With RPBE on rescaled rev-vdW-DF2 geometries, we obtain for outward S diffusion at NiSi(111) (Ni/Si termination) (b shortest, c longest axis, 1.3 S atoms/nm², from the most stable site 2.15–4.3 Å below the surface to the most stable one up to 2.15 Å below) (remark: not checked against measurements; a host atom moved far off its site; metastable, as a structure with a displaced host atom lies over 1 eV lower; the saddle leads to a state with a displaced host atom; not the effective barrier, as the route passes a lower minimum that would trap the atom) a saddle-point energy relative to the initial site, ZPE not included of 0.00 eV.

Calculations on ScN (scandium mononitride) (Fm-3m) (under [110] uniaxial tensile stress) with r2SCAN (remark: not checked against measurements; approximate; only a few wavevectors were tested) yield an ideal strength (true stress, limited by phonon instability) of 23.8 GPa and a critical engineering tensile strain εc for the first lattice instability of 7.2 %.

With DD-PBE0 on HSE06 geometries, we obtain for Ga on Mg's site next to interstitial H in MgO (Fm-3m) (charge +1, spin 1/2, about C4v symmetry, nucleus: O with 1 Ga at 1.85 Å and 5 Mg at 2.11 to 2.17 Å, 3.55 Å from the atom with the most spin) (remark: this charge is never the stable one) an isotropic ¹⁷O hyperfine constant A_iso of -4.67 MHz, a ¹⁷O anisotropic hfi parameter (A∥ − a)/2 of -1.28 MHz, a ¹⁷O CQ of -2.91 MHz and a Voronoi spin population of the atom of 0.004 electrons.

With LC-ωPBE-D3(BJ)/SMD//B3LYP-D4 with no outer waters and a literature proton hydration energy, we obtain for the aqueous half-reaction [Cu(C4H4O4)(H2O)5] + e⁻ ⇌ [Cu(C4H4O4)(H2O)]⁻ + 4 H2O (ligand, in any protonation state: succinate) (remark: the same calculation in ωB97M-V/SMD missed its lab check; the method's mean absolute error on like measurements is 0.44 V) a standard electrode potential relative to the standard hydrogen electrode (SHE) of 0.54 V.

With PBEsol, we obtain for a C–vacancy defect pair (C_i–V_Al) in Mo3Al8 (C2/m) (V_Al on Wyckoff 4i with nearest neighbor Al at 2.68 Å, β = 101°) (remark: not checked against measurements; it's magnetic in only some functionals) a ΔEf relative to the most stable C site (Al-rich limit set by E_f = 0 for a native defect) of 1.86 eV, a ΔEf relative to the most stable C site (Mo-rich limit set by E_f = 0 for a native defect) of 0.95 eV and a formation energy relative to the most stable C site, at the midpoint of the chemical potential range of 1.40 eV.

Calculations on the abstraction transition state of Al(C2H5)3(g) + H(g) → Al(CH3CH)(C2H5)2(g) + H2(g) (doublet-state reaction) with ωB97X-D3(BJ) yield a breaking C–H bond length of 1.29 angstrom, a Mayer bond order for the C-H bond being cleaved of 0.53, a length of the forming H–H bond of 1.02 angstrom and a Mayer bond order of the nascent H–H bond of 0.38.

Calculations on the band of the O-H stretch of hydrogen-bonded OH bonded to Si (mixed with the O-H stretch of hydrogen-bonded OH bonded to Hf and Si; one mode per cell) at the reacting site after the step O-HfI3* + H2O → O-HfI2(OH)* + HI (earlier: HfI4 binds at O-H and loses I as HI) on Q³ α-cristobalite SiO2(101) surface (4.9 SiOH nm⁻²) (slab model with a cell area of 1.6 nm²) with PBEsol (remark: the product may have lower forms) yield an average length of the bonds undergoing the stretching vibration of 1.008 angstrom.

With DD-RSH-CAM, we obtain for an interstitial Ti atom (Ti_i) in B1 lead(II) selenide (remark: this charge state isn't settled) a nearest-neighbour Ti–Se distance, charge state +3 of 2.52 angstrom and a nearest-neighbour Ti–Se distance, charge state +2 of 2.65 angstrom.

With LAK on r2SCAN geometries, we obtain for a Ga atom (bonded to 4 O; 3.76 Å from the defect) at interstitial H (charge -1; as a hydroxyl; nearest metals Zn at 2.5 Å, Ga at 2.6 Å, Ga at 2.6 Å, Zn at 2.7 Å and Zn at 2.9 Å) in amorphous gallium-zinc oxide (1:1 Ga:Zn) (remark: such values missed their lab check; a learned potential made the glass; metals trap two of the electrons) a ⁷¹Ga QCC (C_Q) of -16.1 MHz.

With detailed balance with unit sticking on rev-vdW-DF2, we obtain for Al(MeCp) adsorbed on Al-terminated D023-ZrAl3(110) (remark: this method missed its lab check on binding energies) a log₁₀ of the desorption rate coefficient in s⁻¹ at 200 °C of -2.3, a log₁₀ of the desorption rate coefficient in s⁻¹ at 300 °C of 1.0 and a log₁₀ of the desorption rate coefficient in s⁻¹ at 400 °C of 3.4.

Calculations on an interstitial Fe atom (Fe_i) in YAG (yttrium aluminum garnet) with DD-RSH-CAM (remark: a lower state may be missing; less sure for a partly filled d or f shell; the host's gap may be too wide; this method missed its lab check) yield a (0/1-) acceptor level above the valence band of 7.73 eV and a (0/1-) acceptor level below the conduction band of 0.35 eV.

Calculations on an In atom (bonded to 5 O; 3.66 Å from the defect) at an O vacancy (charge +2; the missing O was bonded to 2 In and 1 Zn; nearest metals In at 2.3 Å, Zn at 2.6 Å, Zn at 2.8 Å, In at 2.9 Å and Zn at 3.2 Å) in amorphous In-Ga-Zn oxide (In:Ga:Zn = 2:1:2) with r2SCAN (remark: such values missed their lab check, which had only other elements; a learned potential made the glass) yield a quadrupole coupling constant C_Q of ¹¹⁵In of 278 MHz and a η (EFG) of 0.37.